WCoNi4 [C2/m]; r²SCAN; average W Bader charge 0.74 e; average Co Bader charge 0.12 e; average Ni Bader charge -0.21 e
BaPd2As2 [P4/nmm]; r²SCAN; average Ba Bader charge 1.30 e; average Pd Bader charge -0.31 e; average As Bader charge -0.34 e